reaction of WF6(g) with 3/4 Si2H6(g) to give W(s), 3/2 SiF4(g) and 9/4 H2(g) by optB88-vdW//rev-vdW-DF2 (remark: this method missed its lab check, putting depositions too far uphill) => ZPE-uncorrected reaction energy (electronic energies only) -4.90 eV, ΔG_rxn (200 °C, each gas at 1 bar) -5.94 eV, ΔG_rxn (300 °C, each gas at 1 bar) -6.14 eV, ΔG_rxn (400 °C, each gas at 1 bar) -6.34 eV